crystal  space group  functional  result  observed
Br₄O₃Pa₂  C2/m, monoclinic  r2SCAN+rVV10 shifted to the HSE06 gap  n(0) 2.23; optical permittivity ε_opt 4.95; index of refraction at 589 nm 2.35; birefringence Δn at long wavelengths 0.128; birefringence (λ = 589 nm) 0.187; Abbe number (νd) 12  -
Ca₂W₃O₈ (calcium tungsten oxide)  Cm, monoclinic  r2SCAN+U shifted to the HSE06 gap  n(0) 2.48; optical permittivity ε_opt 6.17; index of refraction at 589 nm 2.77; birefringence Δn at long wavelengths 0.609; birefringence (λ = 589 nm) 0.907; direct absorption edge (α = 1 μm⁻¹) 2.31 eV  -
MnV2Se2S2  C2/m  r2SCAN shifted to the HSE06 gap  n(0) 3.34; optical permittivity ε_opt 11.1; index of refraction at 589 nm 3.81; birefringence Δn at long wavelengths 0.467; birefringence (λ = 589 nm) 0.404; direct absorption edge (α = 1 μm⁻¹) 1.49 eV  -
Mn2Fe3Cr(PO4)6  P1  r2SCAN+U shifted to the HSE06 gap  n(0) 2.10; optical permittivity ε_opt 4.41; index of refraction at 589 nm 2.22; birefringence Δn at long wavelengths 0.392; birefringence (λ = 589 nm) 0.826; direct absorption edge (α = 1 μm⁻¹) 1.17 eV  -
Sr₂PbMnCl₈ (strontium lead manganese chloride)  P2/m, monoclinic  r2SCAN+U+rVV10 shifted to the HSE06 gap  n(0) 1.78; optical permittivity ε_opt 3.19; index of refraction at 589 nm 1.82; birefringence Δn at long wavelengths 0.071; birefringence (λ = 589 nm) 0.079; Abbe number (νd) 31  -
CsRh2F7  C2/c  r2SCAN shifted to the HSE06 gap  n(0) 1.77; optical permittivity ε_opt 3.14; index of refraction at 589 nm 1.82; birefringence Δn at long wavelengths 0.024; birefringence (λ = 589 nm) 0.024; Abbe number (νd) 19  -
AgAlS₄Si  I-4, tetragonal  r2SCAN shifted to the HSE06 gap  n(0) 2.22; optical permittivity ε_opt 4.93; index of refraction at 589 nm 2.30; birefringence Δn at long wavelengths 0.048; birefringence (λ = 589 nm) 0.050; Abbe number (νd) 22  -
SrWF₆ (strontium tungsten fluoride)  P-1, triclinic  r2SCAN+U shifted to the HSE06 gap  n(0) 1.55; optical permittivity ε_opt 2.39; index of refraction at 589 nm 1.56; birefringence Δn at long wavelengths 0.047; birefringence (λ = 589 nm) 0.050; direct absorption edge (α = 1 μm⁻¹) 3.51 eV  -
Cs₂Ag₂MnBr₆ (cesium silver manganese bromide)  R-3m, rhombohedral  r2SCAN+U+rVV10 shifted to the HSE06 gap  n(0) 1.89; optical permittivity ε_opt 3.59; index of refraction at 589 nm 1.96; birefringence Δn at long wavelengths 0.079; birefringence (λ = 589 nm) 0.103; Abbe number (νd) 16  -
CaFePoO6  P-31c  r2SCAN+U shifted to the HSE06 gap  n(0) 2.26; optical permittivity ε_opt 5.09; index of refraction at 589 nm 2.61; birefringence Δn at long wavelengths 0.405; birefringence (λ = 589 nm) 0.709; direct absorption edge (α = 1 μm⁻¹) 2.00 eV  -
AuBrCl₂K  C2/m, monoclinic  r2SCAN+rVV10 shifted to the HSE06 gap  n(0) 2.26; optical permittivity ε_opt 5.10; index of refraction at 589 nm 2.95; birefringence Δn at long wavelengths 0.591; birefringence (λ = 589 nm) 2.218; direct absorption edge (α = 1 μm⁻¹) 1.64 eV  -
ordered K₁.₅Na₀.₅SeO₄  C2/c, monoclinic  r2SCAN shifted to the HSE06 gap  n(0) 1.60; optical permittivity ε_opt 2.57; index of refraction at 589 nm 1.62; birefringence Δn at long wavelengths 0.015; birefringence (λ = 589 nm) 0.015; Abbe number (νd) 59  -
Cs₂Ti₆O₁₃ (cesium titanium oxide)  C2/m, monoclinic  r2SCAN shifted to the HSE06 gap  n(0) 2.13; optical permittivity ε_opt 4.56; index of refraction at 589 nm 2.20; birefringence Δn at long wavelengths 0.087; birefringence (λ = 589 nm) 0.091; Abbe number (νd) 23  -
Mg7Si2O8(OH)6  P63  r2SCAN shifted to the HSE06 gap  n(0) 1.61; optical permittivity ε_opt 2.60; index of refraction at 589 nm 1.62; birefringence Δn at long wavelengths 0.007; birefringence (λ = 589 nm) 0.007; Abbe number (νd) 77  refractive index = 1.638 (phase A, at 589 nm, least principal value)
Mg₂PoSe  I-42d, tetragonal  r2SCAN+rVV10 shifted to the HSE06 gap  n(0) 2.33; optical permittivity ε_opt 5.44; index of refraction at 589 nm 2.52; birefringence Δn at long wavelengths 0.002; birefringence (λ = 589 nm) 0.027; direct absorption edge (α = 1 μm⁻¹) 2.51 eV  -
C₆LaN₉  Cmcm, orthorhombic  r2SCAN shifted to the HSE06 gap  n(0) 1.79; optical permittivity ε_opt 3.20; index of refraction at 589 nm 1.83; birefringence Δn at long wavelengths 0.579; birefringence (λ = 589 nm) 0.630; Abbe number (νd) 29  -
MgBeS2  P-4m2  r2SCAN shifted to the HSE06 gap  n(0) 2.10; optical permittivity ε_opt 4.40; index of refraction at 589 nm 2.15; birefringence Δn at long wavelengths 0.004; birefringence (λ = 589 nm) 0.004; Abbe number (νd) 28  -
C₂₆H₂₄CuF₂N₄O₈  P-1, triclinic  r2SCAN+rVV10 shifted to the HSE06 gap  n(0) 1.69; optical permittivity ε_opt 2.84; index of refraction at 589 nm 1.72; birefringence Δn at long wavelengths 0.308; birefringence (λ = 589 nm) 0.336; Abbe number (νd) 32  -
Cd₃Se₂Te  Fdd2, orthorhombic  r2SCAN+rVV10 shifted to the HSE06 gap  n(0) 2.57; optical permittivity ε_opt 6.60; index of refraction at 589 nm 2.78; birefringence Δn at long wavelengths 0.003; birefringence (λ = 589 nm) 0.012; direct absorption edge (α = 1 μm⁻¹) 1.49 eV  -
ordered Ba₀.₅Ca₀.₅Zr₄P₆O₂₄  P-1, triclinic  r2SCAN shifted to the HSE06 gap  n(0) 1.66; optical permittivity ε_opt 2.76; index of refraction at 589 nm 1.68; birefringence Δn at long wavelengths 0.015; birefringence (λ = 589 nm) 0.016; Abbe number (νd) 49  -
BaCdPSbSr  Cmc2₁, orthorhombic  r2SCAN+rVV10 shifted to the HSE06 gap  n(0) 3.07; optical permittivity ε_opt 9.42; index of refraction at 589 nm 3.62; birefringence Δn at long wavelengths 0.068; birefringence (λ = 589 nm) 0.201; direct absorption edge (α = 1 μm⁻¹) 1.35 eV  -
CsCuPS₄  I4/mcm, tetragonal  r2SCAN+rVV10 shifted to the HSE06 gap  n(0) 2.07; optical permittivity ε_opt 4.30; index of refraction at 589 nm 2.20; birefringence Δn at long wavelengths 0.353; birefringence (λ = 589 nm) 0.844; direct absorption edge (α = 1 μm⁻¹) 2.01 eV  -
CaIn2As2  P63/mmc  r2SCAN+rVV10 shifted to the HSE06 gap  n(0) 3.40; optical permittivity ε_opt 11.6; index of refraction at 589 nm 3.97; birefringence Δn at long wavelengths 0.287; birefringence (λ = 589 nm) 0.176; direct absorption edge (α = 1 μm⁻¹) 0.84 eV  -
Rb2Sc2US6  C2/m  r2SCAN+rVV10 shifted to the HSE06 gap  n(0) 2.14; optical permittivity ε_opt 4.57; index of refraction at 589 nm 2.23; birefringence Δn at long wavelengths 0.186; birefringence (λ = 589 nm) 0.246; direct absorption edge (α = 1 μm⁻¹) 2.66 eV  -